Computed values

* La2Pd4P3 (I-4m2), (100) surface, 4.2 Å film: r2SCAN+SOC (remark: doubtful: it includes the strain energy of another functional's geometry) surface energy 1.37 J/m²
* orthorhombic Sc2Se2Te (Immm), (100) facet, 5.9 Å film: r2SCAN meta-GGA surface energy 0.96 J/m²
* rhombohedral Ag-Cu compound Ag5Cu3 (R3m), (11-20) facet, 5.6 Å film: PET-OMat-S (machine-learned potential) surface energy 0.97 J/m²
* SnTe3 (P4/mmm), (110) surface, 18.9 Å film: r2SCAN+rVV10 (remark: doubtful: it includes the strain energy of another functional's geometry) surface energy 0.28 J/m²
* tetragonal Ir-Cu-Zn compound Ir2CuZn (P4mm), (110) facet, 7.7 Å film: PET-OMAD-S (machine-learned potential) surface energy 2.34 J/m²
* monoclinic Pd6AuSb2 (palladium gold antimonide) (C2/m), (010) facet, 8.3 Å film: r2SCAN meta-GGA surface energy 1.13 J/m²
* cubic Ba-Ni-Sn compound BaNiSn (P213), (001) facet, 3.4 Å film: r2SCAN meta-GGA surface energy 0.80 J/m²
* tetragonal ZrCuGe (zirconium copper germanide) (P4/nmm), (001) facet, 6.7 Å film: r2SCAN meta-GGA surface energy 2.01 J/m²
* rhombohedral Zr2GaC (zirconium gallium carbide) (R-3m), (11-20) facet, 9.9 Å film: GGA-PBEsol surface energy 2.34 J/m²
* monoclinic Ca-Au compound Ca5Au2 (C2/c), (001) facet, 7.6 Å film: r2SCAN+D3(BJ)-ATM surface energy 0.75 J/m²
* rhombohedral Ca-Sn-Bi compound CaSn2Bi2 (R-3m), (10-11) facet, 11.6 Å film: DFT-LDA (remark: doubtful: it includes the strain energy of another functional's geometry) surface energy 0.84 J/m²
* orthorhombic GaAl2As3 (gallium aluminum arsenide) (Pmn21), (100) facet, 4.0 Å film: HSE06 hybrid DFT surface energy 0.61 J/m²